{"compound": "wurtzite Al0.67Sc0.33N alloyed with Ga at 16.7% of the cation sites", "system": "(0001) film, biaxial strain ε = -1%, one quasi-random cation arrangement in an Al24Sc16Ga8N48 cell", "method": "r2SCAN+rVV10", "remark": "this method missed its lab check", "ion-clamped dielectric constant perpendicular to c": 5.14, "electronic dielectric constant along [0001]": 5.36}
{"compound": "wurtzite GaN alloyed with Y at 4.17% of the cation sites", "system": "fully relaxed Ga46Y2N48 supercell, one special quasi-random structure", "method": "hybrid DFT (HSE06)", "remark": "the same calculation in r2SCAN+rVV10 missed its lab check", "ion-clamped dielectric constant perpendicular to c": 5.17, "electronic dielectric constant along [0001]": 5.30}